OII-HfO₂, -1.5% biaxial strain in the (001) plane | DFT-PBEsol | mean electron effective mass: 0.80 electron masses